DFT results

DD-r²SCANH predicts that C24H12B2N4S4 [P-1] (remark: doubtful: the k-mesh, or the interpolation on it, may be too coarse) has a calculated minimum direct band gap of 1.621 eV.